DFT results

r2SCAN+U+rVV10 predicts that Sr3FeO5 in Immm has a largest atomic moment of 3.46 μB, a magnetisation of 0.37 T, a size of the spin polarisation at Fermi level of 100 % and a lead of parallel spins over the best other order of 5 meV per magnetic atom.
r2SCAN+U predicts that FeLi₂O₃ in R3 has an energy of formation of -1.79 eV per atom.
DFT-r2SCAN gives Ni(CN)2 in C2/m a density of 2.42 g/cm³, an energy above competing phases of 299 meV/atom and a cohesive energy of 5.60 eV/atom. In the lab, Ni(CN)2 (tetragonal) shows a density of 2.393 g/cm³.
DFT-PBE gives PbCuF7 in Imma a calculated least direct gap of 1.00 eV.
r2SCAN+rVV10 gives CrSbTe₃ in Pnma an energy of formation of -0.29 eV per atom.
r2SCAN+rVV10 gives Sr2Cu3O4I2 in I4/mmm a volume of 19.7 Å³ per atom.
DFT-r2SCAN predicts that Cr3NiB6 in Amm2 has a volume of 8.0 Å³ per atom.
DFT-r2SCAN predicts that F₆FeIr in R3̄ has a largest atomic moment of 3.93 μB, a magnetisation of 0.00 T and a lead of parallel spins over the best other order of -1.8 meV per magnetic atom.